Q: What does DFT-r2SCAN give for RuSi (Pm-3m, no. 221) (uniaxial tension along [100] superimposed on a constant hydrostatic pressure of 4 GPa, other stress components relaxed, stress and strain relative to the hydrostatic state) (remark: past the first instability in r2SCAN)?
A: The shortest Ru-Ru distance (among the unstrained crystal's neighbours, at the highest stress) is 2.82 Å, the longest Ru-Ru distance (among the unstrained crystal's neighbours, at the highest stress) is 3.22 Å, the shortest Si-Si distance (among the unstrained crystal's neighbours, at the highest stress) is 2.82 Å, the longest Si-Si distance (among the unstrained crystal's neighbours, at the highest stress) is 3.22 Å, the shortest Ru-Si distance (among the unstrained crystal's neighbours, at the highest stress) is 2.56 Å and the longest Ru-Si distance (among the unstrained crystal's neighbours, at the highest stress) is 2.56 Å.

Task: estimate the DFT-r2SCAN result for Hf on Zr's site next to La on Zr's site in monoclinic ZrO2 (P21/c) (charge -1, atom: Hf with 7 O at 2.06 to 2.21 Å, part of the defect).
Answer: Bader charge of Hf (ground state) 2.65 e